Calculated properties

compound & case & method & remark & result \\
\hline
hexagonal GaN & P_N-H_i associate, net spin 1 μB at charge 0 and 0 μB at charge -1, in a metastable form at charge 0 & HSE06 & one charge is never the lowest (negative U); the carrier moves to other atoms on the way, and a lower barrier may exist; such barriers missed their lab check, and real ones can be far lower & classical capture barrier from the configuration-coordinate curves (hole capture at charge -1) 1.28 eV; Marcus capture barrier (hole capture at charge -1) 0.29 eV \\
w-AlN & Hf_Al-H_i associate, in its lowest form at each charge & r2SCAN & the pair may not be bound; not checked against measurements & lowest principal value of the elastic dipole (positive if it expands the crystal) (charge +2, Fermi level at the valence band top) 8.4 eV; middle principal value of the elastic dipole (positive if it expands the crystal) (charge +2, Fermi level at the valence band top) 9.2 eV; highest principal value of the elastic dipole (positive if it expands the crystal) (charge +2, Fermi level at the valence band top) 21.7 eV \\